Calculated properties

Fe1 Mn3 in I4/mmm, No. 139; DFT-r2SCAN; main component V_zz of the EFG tensor at Fe: -8.19 ×10²¹ V/m²; EFG asymmetry (Fe): 0.00